formula; space group; system; theory; remark; result
K2S; Fm-3m; holes; r²SCAN + spin-orbit coupling; The holes are so heavy that they may hop rather than move in bands, which the calculation assumes; "S at carrier concentration 1e+18 cm⁻³ and T = 300 K 885 uV/K; S at carrier concentration 1e+19 cm⁻³ and T = 300 K 686 uV/K; S at carrier concentration 1e+20 cm⁻³ and T = 300 K 488 uV/K; S at carrier concentration 1e+21 cm⁻³ and T = 300 K 293 uV/K"
BaSb2B4O12; C2/c, #15; hole carriers; r²SCAN + spin-orbit coupling; The holes are so heavy that they may hop rather than move in bands, which the calculation assumes; "S at carrier concentration 1e+18 cm⁻³ and T = 300 K 679 uV/K; S at carrier concentration 1e+19 cm⁻³ and T = 300 K 481 uV/K; S at carrier concentration 1e+20 cm⁻³ and T = 300 K 288 uV/K; S at carrier concentration 1e+21 cm⁻³ and T = 300 K 128 uV/K"
BaMgAsF; P4/nmm, #129; electrons as charge carriers; r²SCAN + spin-orbit coupling; -; "S at carrier concentration 1e+18 cm⁻³ and T = 300 K -400 uV/K; S at carrier concentration 1e+19 cm⁻³ and T = 300 K -211 uV/K; S at carrier concentration 1e+20 cm⁻³ and T = 300 K -71 uV/K"
MgHgCd2Se4; I-42m, #121; hole carriers; HSE06 + spin-orbit coupling; -; "S at carrier concentration 1e+18 cm⁻³ and T = 300 K 518 uV/K; S at carrier concentration 1e+19 cm⁻³ and T = 300 K 322 uV/K; S at carrier concentration 1e+20 cm⁻³ and T = 300 K 146 uV/K; S at carrier concentration 1e+21 cm⁻³ and T = 300 K 49 uV/K"
Sr2SiS4; P21/m, #11; electrons as charge carriers; r²SCAN + spin-orbit coupling; -; "S at carrier concentration 1e+18 cm⁻³ and T = 300 K -493 uV/K; S at carrier concentration 1e+19 cm⁻³ and T = 300 K -297 uV/K; S at carrier concentration 1e+20 cm⁻³ and T = 300 K -122 uV/K; S at carrier concentration 1e+21 cm⁻³ and T = 300 K -34 uV/K"
Cs2U2O7; C2/m, #12; electrons as charge carriers; r²SCAN + spin-orbit coupling; The undoped crystal's own electrons and holes change the coefficient by 10 μV/K or more up to 10¹⁸ per cm³ at 900 K, and the second set's often at heavier doping and lower temperature too. Those values hang on the gap, and on giving electrons and holes the same relaxation time. r2SCAN usually makes a gap too narrow. HSE06 gives these bands a gap of 2.96 eV; "S at carrier concentration 1e+18 cm⁻³ and T = 300 K -650 uV/K; S at carrier concentration 1e+19 cm⁻³ and T = 300 K -452 uV/K; S at carrier concentration 1e+20 cm⁻³ and T = 300 K -254 uV/K; S at carrier concentration 1e+21 cm⁻³ and T = 300 K -64 uV/K"
SrGaAsO; P63mc; electrons; r²SCAN + spin-orbit coupling; -; "S at carrier concentration 1e+18 cm⁻³ and T = 300 K -328 uV/K; S at carrier concentration 1e+19 cm⁻³ and T = 300 K -171 uV/K; S at carrier concentration 1e+20 cm⁻³ and T = 300 K -48 uV/K"
K2TiF6; P-3m1, #164; hole carriers; r²SCAN + spin-orbit coupling; The holes are so heavy that they may hop rather than move in bands, which the calculation assumes; "S at carrier concentration 1e+18 cm⁻³ and T = 300 K 865 uV/K; S at carrier concentration 1e+19 cm⁻³ and T = 300 K 667 uV/K; S at carrier concentration 1e+20 cm⁻³ and T = 300 K 468 uV/K; S at carrier concentration 1e+21 cm⁻³ and T = 300 K 270 uV/K"
ScZrTaO6; P42nm, #102; hole carriers; r²SCAN + spin-orbit coupling; -; "S at carrier concentration 1e+18 cm⁻³ and T = 300 K 582 uV/K; S at carrier concentration 1e+19 cm⁻³ and T = 300 K 384 uV/K; S at carrier concentration 1e+20 cm⁻³ and T = 300 K 195 uV/K; S at carrier concentration 1e+21 cm⁻³ and T = 300 K 56 uV/K"
BaS3O9; P21, #4; electrons as charge carriers; r²SCAN + spin-orbit coupling; The electrons are so heavy that they may hop rather than move in bands, which the calculation assumes; "S at carrier concentration 1e+18 cm⁻³ and T = 300 K -737 uV/K; S at carrier concentration 1e+19 cm⁻³ and T = 300 K -539 uV/K; S at carrier concentration 1e+20 cm⁻³ and T = 300 K -340 uV/K; S at carrier concentration 1e+21 cm⁻³ and T = 300 K -137 uV/K"
C4H7N8NaO3; P-1; holes; r²SCAN + spin-orbit coupling; The holes are so heavy that they may hop rather than move in bands, which the calculation assumes; "S at carrier concentration 1e+18 cm⁻³ and T = 300 K 716 uV/K; S at carrier concentration 1e+19 cm⁻³ and T = 300 K 517 uV/K; S at carrier concentration 1e+20 cm⁻³ and T = 300 K 319 uV/K; S at carrier concentration 1e+21 cm⁻³ and T = 300 K 121 uV/K"
SrSnO3; R-3c, #167; electrons as charge carriers; r²SCAN + spin-orbit coupling; -; "S at carrier concentration 1e+18 cm⁻³ and T = 300 K -357 uV/K; S at carrier concentration 1e+19 cm⁻³ and T = 300 K -171 uV/K; S at carrier concentration 1e+20 cm⁻³ and T = 300 K -49 uV/K"